Simulation summary

r2SCAN meta-GGA predicts that Pt3Ru2IrO12 (Cmmm) has a crystal density of 10.07 g cm⁻³, a formation energy with respect to competing phases of 11 meV/atom, a cohesive energy of 4.81 eV/atom and a total density of states (TDOS) at EF of 0.07 per eV per atom. r2SCAN+rVV10 predicts that silicon (Pbam) has a crystal density of 2.26 g cm⁻³ and a cohesive energy of 4.78 eV/atom. As measured, Si (Fd-3m) has a cohesive energy of 450 kJ/mol (heat of vaporisation). As measured, Si (cubic, Fd-3m) has a density of 2.33 g/cm³ (298 K).